r2SCAN meta-GGA run on Zr5AlSi2N (C2/c, monoclinic) finished: crystal density = 5.85 g/cc, energy relative to competing phases = 41 meV per atom, atomisation energy per atom = 6.17 eV/atom, density of states at the Fermi energy = 0.40 per eV per atom
r2SCAN meta-GGA run on Se8S (C2, monoclinic) finished: calculated bandgap = 1.28 eV
r2SCAN meta-GGA run on SrTh2GeNb2O12 (C2/c, monoclinic) finished: heat of formation = -3.26 eV/atom
HSE06 hybrid DFT run on trifluorosulfonium tetrafluoroborate (P3, trigonal) finished: calculated E_g^dir = 7.90 eV
r2SCAN meta-GGA run on NaBa3Hf2Nb2O12 (P-4m2) finished: transport spin polarization (negative if minority spins dominate) = 0.00 %, ω_p,min over all directions = 2.48 eV, free-carrier plasma frequency along the direction where it is highest = 2.51 eV, resistivity–mean free path product = 32.3 10⁻¹⁶ Ω m², resistivity–mean free path product along the most favorable axis = 32.2 10⁻¹⁶ Ω m², highest ρλ among the transport axes = 32.4 10⁻¹⁶ Ω m²
r2SCAN meta-GGA run on YSbO4 (C2/c, monoclinic) finished: bulk modulus K = 158 GPa
HSE06 hybrid DFT run on K3NaMg2Si2O8 (C2, monoclinic) finished: calculated E_g^dir = 5.51 eV
r²SCAN+U run on NiMnIn2O6 (P21/c) finished: spin-spiral energy gain over the lowest collinear state = 0.0 meV per magnetic atom, spin-spiral twist rate q = 0 ° per nm, angular deviation δθ from collinearity for the nearest twisted spin pair in the magnetic spiral = 0.00 °, fractional lowering of the spin-twist energy by competing exchange = 35 %